{"formula": "monoclinic HfO2", "sg": "P21/c", "case": "manganese on the hafnium site (MnHf), q = -2, 5 unpaired spins", "xc": "r2SCAN + T-matrix", "remark": "not checked against measurements; the defect's scattering is probably a little low; a charged defect's resonance can depend on the cell's size; leaves out scattering by the defect's spin or reorientation; the host's anharmonic force constants fit less well than usual", "lowest frequency of resonant phonon scattering, identified from phase shifts, sharp or broad [THz]": 4.3}
{"formula": "beta-Ga2O3", "case": "tungsten on the gallium site (WGa), octahedral Ga site, +3 charge state", "xc": "HSE06 (partly with r2SCAN force constants) + T-matrix", "remark": "not checked against measurements; the defect's scattering is probably a little low; a charged defect's resonance can depend on the cell's size; the change in the bonds probably reaches beyond the atoms calculated", "lowest frequency of resonant phonon scattering, identified from phase shifts, sharp or broad [THz]": 1.4}
{"formula": "zinc blende Ge0.5Si0.5", "case": "antimony on the silicon site (SbSi), ordered cell, defect charge +1", "xc": "HSE06 (partly with r2SCAN force constants) + T-matrix", "remark": "not checked against measurements; the real, disordered material conducts heat much less well", "lowest frequency of resonant phonon scattering, identified from phase shifts, sharp or broad [THz]": 2.4}
{"formula": "C", "sg": "Fd-3m", "case": "sulfur at a substitutional site (SC), charge state +2", "xc": "r2SCAN + T-matrix", "remark": "not checked against measurements", "lowest frequency of resonant phonon scattering, identified from phase shifts, sharp or broad [THz]": 15}
{"formula": "rutile SnO2", "sg": "P42/mnm", "case": "C on Sn's site, neutral, C relaxed off the site, like an interstitial beside a vacancy", "xc": "r2SCAN + T-matrix", "remark": "not checked against measurements", "lowest frequency of resonant phonon scattering, identified from phase shifts, sharp or broad [THz]": 3.0}
{"formula": "GaP", "case": "zinc interstitial (Zn_i), charge state +2", "xc": "r2SCAN + T-matrix", "remark": "not checked against measurements; the defect's scattering is probably a little low; a charged defect's resonance can depend on the cell's size", "lowest frequency of resonant phonon scattering, identified from phase shifts, sharp or broad [THz]": 4.0}
{"formula": "Si", "case": "iodine at a substitutional site (ISi), charge state +1", "xc": "r2SCAN + T-matrix", "remark": "not checked against measurements; rough, as its electronic state depends on the k-points", "lowest frequency of resonant phonon scattering, identified from phase shifts, sharp or broad [THz]": 2.1}
{"formula": "MgO", "sg": "Fm-3m", "case": "Co on Mg's site, neutral, 3 unpaired electrons", "xc": "r2SCAN + T-matrix", "remark": "not checked against measurements; leaves out scattering by the defect's spin or reorientation", "lowest frequency of resonant phonon scattering, identified from phase shifts, sharp or broad [THz]": 6.2}
{"formula": "cubic BAs", "case": "phosphorus on the boron site (PB), defect charge +1, spin magnetic moment 1 μB", "xc": "r2SCAN + T-matrix", "remark": "not checked against measurements; leaves out scattering by the defect's spin or reorientation; rough, as its electronic state depends on the k-points", "lowest frequency of resonant phonon scattering, identified from phase shifts, sharp or broad [THz]": 2.6}
{"formula": "c-BP", "case": "chromium interstitial (Cr_i), neutral charge state", "xc": "HSE06 (partly with r2SCAN force constants) + T-matrix", "remark": "not checked against measurements; from a small supercell, whose images affect the defect strongly", "lowest frequency of resonant phonon scattering, identified from phase shifts, sharp or broad [THz]": 7.5}
{"formula": "4H-SiC", "case": "aluminum on the carbon site (AlC), polytype 4H, C h-site, defect charge +1, spin 2S = 2", "xc": "HSE06 (partly with r2SCAN force constants) + T-matrix", "remark": "not checked against measurements; the defect's scattering is probably a little low; a charged defect's resonance can depend on the cell's size; leaves out scattering by the defect's spin or reorientation; from a small supercell, whose images affect the defect strongly", "lowest frequency of resonant phonon scattering, identified from phase shifts, sharp or broad [THz]": 4.7}
{"formula": "beta-Si3N4", "case": "oxygen interstitial (O_i), neutral charge state", "xc": "r2SCAN + T-matrix", "remark": "not checked against measurements; this method makes the pure crystal's conductivity far too high", "lowest frequency of resonant phonon scattering, identified from phase shifts, sharp or broad [THz]": 5.8}